Formula, Case, Theory, Remark, Result
interstitial-type O defect near the interface of an orthorhombic Hf0.5Zr0.5O2(100) layer on non-crystalline Al2O3, "distance to interface 1 = 4.4 Å, in a-Al2O3, CN(Al) = 3 at q = 0, CN(Al) = 3 at q = -2", TASK, one site in one model; a metastable level in HSE06; not converged with the cell's size; a charge may be bound only by the small cell; its depth differs with its charge; the same calculation in HSE06 missed its lab check, transition level above valence band of orthorhombic Hf0.5Zr0.5O2 (-1/-2) 1.55 eV
O vacancy decorated with 2 H atoms in the interfacial region of orthorhombic Hf0.5Zr0.5O2(100) on amorphous SiO2, 0.6 Å into the a-SiO2 from interface 1, r2SCAN meta-GGA, one site in one model; the passivant doesn't stay bonded at the defect; includes a wider rearrangement of the stack; the same calculation in HSE06 missed its lab check, transition level above valence band of orthorhombic Hf0.5Zr0.5O2 (+4/+2) 2.22 eV